crystal	system	functional	remark	result
TiN(001)/a-Ta2O5/TiN(001) stack with 5.2 extra O atoms per nm²	added Al atom (bonded to 1 O at 1.79 Å and 4 N at 2.09 to 2.15 Å; 0.3 Å outside the electrode's outer plane) at Al on Ti's site (0.3 Å outside the electrode's outer plane) in a stack	PBEsol ΔSCF on r²SCAN geometries	atoms' shifts narrowly missed their lab check; one small model of the interface; the oxide's binding energies are probably too high	core-level Al 2p binding energy (from the Fermi level, calibrated to one measured line) 74.40 eV
a-HfO2/a-InGa3Zn2O8 stack	added Al atom (bonded to 5 O at 1.80 to 1.94 Å; 1.2 Å into the amorphous InGa3Zn2O8 from the interface) at Al on Ga's site with added H (charge +1; 1.4 Å into the amorphous InGa3Zn2O8 from the interface) in a stack	HSE06 ΔSCF	atoms' shifts narrowly missed their lab check; one small model of the interface	core-level Al 2p binding energy (from the valence band maximum of amorphous InGa3Zn2O8, calibrated to one measured line) 71.84 eV
Si0.75Ge0.25(001) channel strained to Si with HfO2/SiO2 as gate dielectric	added Al atom (bonded to 1 O at 1.69 Å and 2 Ge at 2.36 to 2.38 Å; 0.7 Å into the Si0.75Ge0.25 from the Si0.75Ge0.25/SiO2 interface at the channel's lower face) at a Si dangling bond (backed by two Ge and one O) with Al in place of the Si (charge 0; 0.7 Å into the Si0.75Ge0.25 from the Si0.75Ge0.25/SiO2 interface at the channel's lower face) in a stack	r²SCAN ΔSCF on HSE06 geometries	atoms' shifts narrowly missed their lab check; one small model of the interface; the alloy is an ordered stand-in	core-level Al 2p binding energy (from the valence band maximum of Si0.75Ge0.25, calibrated to one measured line) 73.49 eV